Computed values

Within ωB97M-V/C-PCM//B3LYP-D4, the aqueous cleavage of the Ge-Si bond of Ge(SiH3)F2-SiH3 (a cluster model of SiGe) by F⁻ (3 further explicit waters, etchant at 1 mol/L, associative path) (remark: this method missed its lab check; the change with temperature is unreliable; B3LYP-D4 and ωB97M-V disagree, so the saddle may be misplaced; ωB97M-V's barriers for Ge and SiGe are far above those from measured etch rates) is found to have a log10 of the Eyring rate per bond in s⁻¹ (80 °C, 1 mol/L of etchant) of -6.7. Within rev-vdW-DF2, the reaction MoO* → Mo* + O* on Mo(110) precovered with 10.7 O per nm² (1.12 nm² cell) (remark: the layer has a lower arrangement that the search missed; the saddle has no imaginary mode on a rigid slab; the layer rearranges into a higher form than its reference, and a lower one may exist) is found to have a Mo-O distance in the transition state (breaking bond) of 2.82 Å, a net Bader charge on the adsorbate in the transition state of -0.82 e and a zero-point correction to the forward barrier of -0.02 eV. A suspended (110)-oriented film, 1.2 nm in thickness, of cubic CoAl [Pm-3m] (6 atomic planes, ordered array of 8.9 H adatoms per nm² on the upper surface, at 300 K, current flow in the [1-10] direction) was studied in RPBE on rescaled PBEsol geometries (remark: not checked against measurements), where its ballistic conductance per width equals 6.39 G₀/nm, its ballistic conductance per cross-sectional area equals 0.406 ×10¹⁵ S/m², its ratio to the bulk's ballistic conductance per area equals 0.970, its ratio to the bulk's conductivity (at the same constant relaxation time) equals 0.786 and its ratio to the clean film's ballistic conductance (along the same crystal direction) equals 0.989. A Si interstitial defect in hexagonal CdSe was studied in r²SCAN+rVV10 with HSE06 band edges (remark: a lower state may be missing; the guest may have taken a host atom's site; a further charge may be stable), where its highest stable charge equals 4 e. Within r²SCAN+rVV10, an inhibitor layer of CF3C2H4SH (bound by CF3C2H4SH → C3H4SF3* + ½ H2) on clean ruthenium (0001) surface (slab cell with a surface area of 1.57 nm²) (remark: this method missed its lab check on layers' densities and losses) is found to have a reaction energy per added molecule (from 3.8 to 4.4 per nm²) of -2.37 eV, a reaction energy per added molecule (from 4.4 to 5.1 per nm²) of -1.49 eV, a reaction energy per added molecule (from 5.1 to 5.7 per nm²) of -1.29 eV and a reaction energy per added molecule (from 5.7 to 6.3 per nm²) of 0.85 eV. Within PBE0-D3(BJ)//ωB97X-D3(BJ), the gas-phase ion-pair formation e⁻ + Sn(tBu)(NMe2) → Sn(NMe2)⁻ + tBu⁺ + e⁻ (remark: not checked against measurements) is found to have a thermochemical threshold energy at 0 K of 7.81 eV. The band of the Si-O stretch of O bonded to Si and two Zr (mixed with the skeletal bend at Si bonded to three C and O; one mode per cell) at the reacting site after the step O-H* + SiMe3(NMe2) → O-SiMe3* + HNMe2 on hydroxylated monoclinic ZrO2(-111), with 4.5 bridging OH per nm² (1.3 nm² cell) was studied in r²SCAN+rVV10 (remark: not checked against measurements; the product may have lower forms), where its infrared intensity (per cell, field normal to the surface) equals 210 km/mol. Within r²SCAN+rVV10, a TiO2/GeO2 superlattice (anatase structure, (100) orientation) (alternating 1 and 1 cation layers, stress-free, space group P21/m) (remark: not checked against measurements) is found to have a mean bond length of Ge of 1.891 Å, a shortest bond of Ge of 1.871 Å, an effective coordination number of Ge of 6, a largest displacement of Ge from its ideal site of 0.07 Å, a mean bond length of Ti of 1.940 Å and a shortest bond of Ti of 1.914 Å. Within r²SCAN+rVV10, one Cr atom on free-standing monolayer InSe with one Se vacancy in the upper face (remark: this method missed its lab check) is found to have a binding energy (at its deepest site, against the free atom, positive if bound) of 2.58 eV, an energy relative to the free atom (at the transition state for passing through) of -1.34 eV, an energy relative to bulk Cr (at its deepest site) of 1.17 eV, an energy relative to bulk Cr (at the transition state for passing through) of 2.40 eV, an energy relative to an adatom on the pristine sheet (at its deepest site) of -1.19 eV and an energy relative to an adatom on the pristine sheet (at the transition state for passing through) of 0.05 eV. Within r²SCAN with HSE06 band edges, a Cr interstitial defect in normal spinel MgAl2O4 (under the most favourable growth conditions for the dopant, Δμ_Cr = 0 eV relative to the elemental phase) (remark: a lower state may be missing; the defect may not keep this charge in a larger cell; an unsure finite-size correction; not checked against measurements) is found to have a formation energy with Fermi level at valence band top (charge +5) of -6.97 eV. Within r²SCAN, C on O's site next to interstitial H in HfO2 [Pca21] (charge -3, at a 4-fold site of O, C1 symmetry, local vibrational mode: the highest of 4) is found to have an isotope shift of the harmonic wavenumber (D in place of the defect's H) of -432.0 cm-1 and a harmonic H/D wavenumber ratio (D in place of the defect's H) of 1.397. Within optB88-vdW//rev-vdW-DF2, CO on Al-terminated RuAl(100) (remark: the same calculation in rev-vdW-DF2 missed its lab check on binding energies) is found to have a harmonic free energy of adsorption at 10 Pa (200 °C) of 0.22 eV, a harmonic free energy of adsorption at 10 Pa (300 °C) of 0.44 eV and a harmonic free energy of adsorption at 10 Pa (400 °C) of 0.66 eV.